DFT results

At the rev-vdW-DF2 level, MoF5(a) → MoF4(a) + F(a) on the Mo(321) facet (remark: this method puts whole depositions too far uphill) shows a reaction energy relative to isolated adsorbed species, without coadsorbate interactions of -1.45 eV.
At the rev-vdW-DF2//r2SCAN+rVV10 level, the etch step (*Si)2(*SiF)GeF + F(g) → (*Si)2GeF2 + *SiF• (F• breaking the Ge-Si dimer bond, from the Ge side; Ge in place of the reacting Si atom) on Si(100)-(2×1), with one F on each dimer atom (1.18 nm² cell) (remark: not checked against measurements) shows a ΔE from the separated reactants to the product of -3.34 eV.
At the optB88-vdW//rev-vdW-DF2 level, decomposition of I2* to 2 I* on Si-terminated NbSi2(10-12) (remark: not checked against measurements) shows a reaction energy relative to isolated adsorbed species, without coadsorbate interactions of -2.58 eV.
According to HSE06-D3(BJ)//r2SCAN+rVV10, the reaction AlMe2(OiPr) → AlC5H13O(H)* (in which the surface's O-H bond parts, with what it took from the surface in brackets; AlMe2(OiPr) = isopropoxodimethylaluminium) on amorphous Al2O3 surface with an OH density of 7.2 nm⁻² (lateral cell area: 1.11 nm²) (remark: not checked against measurements; one patch of a glass that a learned potential made; the slab has a lower form) has an E(adsorbed products) − E(separated reactants) of -2.66 eV.